Calculated properties

| Crystal | Symmetry | Theory | Mean distance from the Y site to its 6 nearest neighbours [Å] |
|---|---|---|---|
| AsPSb₂Y₄ | P2/m | r²SCAN | 2.992 |
| Ga₂N₅Y₃ | C2/m | HSE06 | 2.393 |
| Bi₂ClS₄Y | C2/m | r²SCAN | 2.729 |